Calculated properties

When Cu$_{2}$HgPbS$_{4}$ in I$\bar{4}$2m (under an applied pressure of 2 GPa) is calculated with r2SCAN (remark: without LO-TO splitting), the highest zone-center phonon is 309 cm⁻¹.
We ran PBEsol on Ag₂ZnGeS₂Te₂ in Fmm2, no. 42 (remark: without LO-TO splitting) and found that its highest zone-center phonon is 300 cm⁻¹.
We ran EAM (force field) on W$_{3}$Ta in Ama2 (remark: without LO-TO splitting) and found that its highest zone-center phonon is 262 cm⁻¹.
When In2Ga3N2As3 in Imm2 is calculated with PBEsol (remark: without LO-TO splitting), the highest zone-center phonon is 452 cm⁻¹.